Computed values

r²SCAN gives monoclinic Cs2Ca3(SO4)4 (P21/c) a Bader volume averaged over Cs sites of 37.0 Å^3, a Bader volume averaged over Ca sites of 12.2 Å^3, a Bader volume averaged over S sites of 3.5 Å^3 and a Bader volume averaged over O sites of 17.1 Å^3.
r²SCAN gives cubic Sr2ScVO6 (Fm-3m) a Bader volume averaged over Sr sites of 15.9 Å^3, a Bader volume averaged over Sc sites of 7.9 Å^3, a Bader volume averaged over V sites of 6.0 Å^3 and a Bader volume averaged over O sites of 12.8 Å^3.
r2SCAN+U gives Cs2LiUCl6 (Fm-3m) a Bader volume averaged over Cs sites of 38.9 Å^3, a Bader volume averaged over Li sites of 3.8 Å^3, a Bader volume averaged over U sites of 21.2 Å^3 and a Bader volume averaged over Cl sites of 33.8 Å^3.
r²SCAN predicts that Y2CoIrB2N2 (P-4m2) has a Bader volume averaged over Y sites of 12.9 Å^3, a Bader volume averaged over Co sites of 11.1 Å^3, a Bader volume averaged over Ir sites of 18.0 Å^3, a Bader volume averaged over B sites of 5.7 Å^3 and a Bader volume averaged over N sites of 14.8 Å^3.
r²SCAN gives orthorhombic Ba2BiScTi2O9 (Cmmm) a Bader volume averaged over Ba sites of 20.7 Å^3, a Bader volume averaged over Bi sites of 18.4 Å^3, a Bader volume averaged over Sc sites of 7.7 Å^3, a Bader volume averaged over Ti sites of 6.8 Å^3 and a Bader volume averaged over O sites of 12.4 Å^3.
r2SCAN+rVV10 gives trigonal KGaHfCl6 (P-31c) a Bader volume averaged over K sites of 21.4 Å^3, a Bader volume averaged over Ga sites of 25.2 Å^3, a Bader volume averaged over Hf sites of 11.5 Å^3 and a Bader volume averaged over Cl sites of 33.3 Å^3.
r²SCAN predicts that trigonal BaMg2FeH8 (P-3m1) has a Bader volume averaged over Ba sites of 26.0 Å^3, a Bader volume averaged over Mg sites of 5.5 Å^3, a Bader volume averaged over Fe sites of 11.5 Å^3 and a Bader volume averaged over H sites of 9.3 Å^3.
r²SCAN predicts that tetragonal NiPt12Zn3 (P4/mmm) has a Bader volume averaged over Ni sites of 9.9 Å^3, a Bader volume averaged over Pt sites of 16.3 Å^3 and a Bader volume averaged over Zn sites of 9.7 Å^3.
r2SCAN+U gives triclinic Co2(SO4)3 (P-1) a Bader volume averaged over Co sites of 7.6 Å^3, a Bader volume averaged over S sites of 3.4 Å^3 and a Bader volume averaged over O sites of 15.0 Å^3.
r²SCAN predicts that BaGeB2Se6 (P1) has a Bader volume averaged over Ba sites of 28.3 Å^3, a Bader volume averaged over Ge sites of 15.9 Å^3, a Bader volume averaged over B sites of 7.0 Å^3 and a Bader volume averaged over Se sites of 29.2 Å^3.
r²SCAN predicts that MgRhF5 (C2/c) has a Bader volume averaged over Mg sites of 5.1 Å^3, a Bader volume averaged over Rh sites of 12.1 Å^3 and a Bader volume averaged over F sites of 14.5 Å^3.
r²SCAN gives orthorhombic Fe3GeC (Cmcm) a Bader volume averaged over Fe sites of 10.1 Å^3, a Bader volume averaged over Ge sites of 15.3 Å^3 and a Bader volume averaged over C sites of 8.6 Å^3.
r²SCAN gives Mn4Co8GeSi3 (R-3m) a Bader volume averaged over Mn sites of 9.6 Å^3, a Bader volume averaged over Co sites of 11.3 Å^3, a Bader volume averaged over Ge sites of 13.0 Å^3 and a Bader volume averaged over Si sites of 11.7 Å^3.
r2SCAN+U predicts that triclinic Y2CuGe4O12 (P-1) has a Bader volume averaged over Y sites of 12.6 Å^3, a Bader volume averaged over Cu sites of 10.6 Å^3, a Bader volume averaged over Ge sites of 7.8 Å^3 and a Bader volume averaged over O sites of 15.4 Å^3.
r²SCAN predicts that orthorhombic BaCuScSeS2 (Cmcm) has a Bader volume averaged over Ba sites of 25.9 Å^3, a Bader volume averaged over Cu sites of 13.0 Å^3, a Bader volume averaged over Sc sites of 10.5 Å^3, a Bader volume averaged over Se sites of 28.3 Å^3 and a Bader volume averaged over S sites of 29.0 Å^3.
r²SCAN predicts that La2NiGe3 (Pmm2) has a Bader volume averaged over La sites of 22.8 Å^3, a Bader volume averaged over Ni sites of 18.0 Å^3 and a Bader volume averaged over Ge sites of 23.4 Å^3.